First-principles data

| Formula | Symmetry | Method | Compression modulus [GPa] |
|---|---|---|---|
| tetragonal ScHfZr2N | #123 | DFT (PBEsol) | 136 |